Simulation summary

When Si on Al's site (2.9 Å into the amorphous Al2O3 from the electrode's outer plane; nearest its centre are Si at 0.0 Å, O at 1.6 Å and O at 1.6 Å) in a stack of amorphous Al₂O₃ sandwiched between TaN(001) electrodes with 4.8 additional O atoms/nm² is calculated with PBEsol on r2SCAN geometries (remark: atoms' shifts narrowly missed their lab check; one small model of the interface; the stack has a lower, rebuilt form), the initial-state O 1s binding-energy shift caused by the defect (one atom 1.6 Å from the defect's centre, the lower in value of 2 sorts there) is 0.28 eV, the initial-state O 1s binding-energy shift caused by the defect (one atom 1.6 Å from the defect's centre, the higher in value of 2 sorts there) is 0.39 eV, the initial-state O 1s binding-energy shift caused by the defect (one atom 1.7 Å from the defect's centre, the lower in value of 2 sorts there) is 0.67 eV, the initial-state O 1s binding-energy shift caused by the defect (one atom 1.7 Å from the defect's centre, the higher in value of 2 sorts there) is 0.85 eV, the initial-state N 1s binding-energy shift caused by the defect (one atom 3.0 Å from the defect's centre) is -0.08 eV and the initial-state Al 2p binding-energy shift caused by the defect (one atom 3.1 Å from the defect's centre, the lower in value of 2 sorts there) is 0.19 eV.
We ran PBEsol on HSE06 geometries on interstitial H (charge +1; 2.8 Å into the amorphous SiO2 from the interface; nearest its centre are H at 0.0 Å, O at 1.0 Å and Si at 2.3 Å) in a stack of amorphous InGaZnO₄ with an amorphous SiO₂ overlayer (model #2) (remark: atoms' shifts narrowly missed their lab check; one small model of the interface) and found that its initial-state O 1s binding-energy shift caused by the defect (one atom 3.1 Å from the defect's centre, the 2nd highest in value of 3 sorts there) is 0.60 eV, its initial-state O 1s binding-energy shift caused by the defect (one atom 3.1 Å from the defect's centre, the highest in value of 3 sorts there) is 0.85 eV, its initial-state O 1s binding-energy shift caused by the defect (one atom 3.3 Å from the defect's centre) is 0.50 eV, its initial-state O 1s binding-energy shift caused by the defect (one atom 3.4 Å from the defect's centre) is 0.78 eV, its initial-state Si 2p binding-energy shift caused by the defect (one atom 3.4 Å from the defect's centre) is 0.56 eV and its initial-state Si 2p binding-energy shift caused by the defect (one atom 3.6 Å from the defect's centre) is 0.41 eV.